[PBEsol] Sc4Ni2ZnGa [R-3m]: bulk elastic modulus = 102 GPa